Simulation summary

formula  method  remark  forward barrier E<sub>a</sub>,fwd, referenced to the adsorbed reactant [eV]
CCHCCHCO(a) → CHCCHC(a) + CO(a) on the ruthenium (0001) surface  rev-vdW-DF2  this method missed its lab check  0.94
the reaction MoH2(EtCp)* → MoH2* + (EtCp)* on Mo(110)  r2SCAN+rVV10//rev-vdW-DF2  the same calculation in rev-vdW-DF2 missed its lab check; a much lower path may exist; DFT didn't follow the whole path  1.61